DFT results

compound  symmetry  case  method  remark  substitution energy E_sub [eV]
orthorhombic LaTaN2O  No. 42  As replacing N (6-fold site), 1 out of 16  PBEsol  -  3.85
In3AlP2Sb2  P1  Ga substituting for Al (next to 3 P and 1 Sb), 1 in 4  PBEsol  doubtful: it includes the strain energy of another functional's geometry  0.33